An atomically thin sheet of ZrSnSe$_4$ (biaxially strained in plane by +2.4%) was studied in PET-OMat-S (machine-learned potential), where its energy relative to the unstrained cell equals 9.643 meV/atom and its mean in-plane stress, positive in tension equals 1.414 N/m.

Within PET-OMat-S (machine-learned potential), trigonal RuCoNiSi$_6$ in P3m1 (+2% biaxial strain parallel to (0001)) is found to have an energy relative to the unstrained cell of 5.902 meV/atom and a mean in-plane stress, positive in tension of 3.713 GPa.